At the r2SCAN level, orthorhombic Sr3Pd3Ga2 (Pnma, no. 62) shows a bulk modulus of 51 GPa.